We ran r²SCAN on recoil-free γ-ray resonance absorption by iridium-193 in Li₂IrPtCd₂In₂ (P4̄m2, #115) and found that its Ir quadrupole splitting is -0.19 mm/s, its V_zz at the Ir nucleus is -1.23 ×10²¹ V/m² and its η of the EFG at Ir is 0.00. When I4mm Pb2ZrTiO6(110) [perovskite (100)] on Pm-3m KMgF3(100) is calculated with r²SCAN+rVV10 with HSE06 band edges, the valence-band offset (Pb₂ZrTiO₆ minus KMgF₃) is 3.77 eV and the conduction-band offset (Pb₂ZrTiO₆ minus KMgF₃) is -2.92 eV. When MnAu8In2 (Immm) is calculated with r²SCAN with spin–orbit coupling, the MAE per unit volume is 0.24 MJ/m³, the E_MCA is 0.31 meV per magnetic atom, the anisotropy field is 2.4 T, the dimensionless magnetic hardness (κ) is 2.17 and the upper limit of the energy product is 13 kJ/m³. We ran r²SCAN+U on PbCo(PO4)2 (C2/m) and found that its E_hull is 40 meV atom⁻¹ and its volumetric mass density is 5.28 g/cm^3. We ran r²SCAN on the Ca-La-Mg-Au compound CaLaMg₂Au₄ (P4/mmm, #123) and found that its V_zz at the Au nucleus is 1.46 ×10²¹ V/m² and its η of the EFG at Au is 0.64. We ran r²SCAN with HSE06 band edges on Ti on Sn's site in Ba2TiSnO6 (Fm-3m) (remark: further charges may be stable) and found that its E(2+/0) - E_VBM is 0.71 eV. We ran r²SCAN on ordered Ba₃In₀.₅Ga₀.₅ (I4/mmm, #139) and found that its magnitude of e²qQ/h at the Ga site is 12.4 MHz and its highest NQR transition frequency for Ga is 6.19 MHz. We ran r²SCAN on the actinium gold iridium oxide Ac₂AuIrO₈ (P1̄, #2) and found that its V_zz at the Ir nucleus is 18.6 ×10²¹ V/m², its η of the EFG at Ir is 0.61, its magnitude of e²qQ/h at the Ir site is 367 MHz and its highest NQR transition frequency for Ir is 194 MHz.